Task: estimate the r2SCAN result for TiNi9As2 (space group P4/mmm, #123).
Answer: optical dielectric constant (real part, 633 nm) -8.2 and imaginary part of the dielectric function at 633 nm 27

Q: What does r2SCAN give for Ta2V3Pt (space group P6_3/mmc, #194)?
A: The imaginary dielectric function ε_2 (interband only) at 0.5 eV is 84, the imaginary dielectric function ε_2 (interband only) at 0.75 eV is 56, the imaginary dielectric function ε_2 (interband only) at 1 eV is 48, the imaginary dielectric function ε_2 (interband only) at 1.25 eV is 40, the imaginary dielectric function ε_2 (interband only) at 1.5 eV is 34 and the imaginary dielectric function ε_2 (interband only) at 2 eV is 30.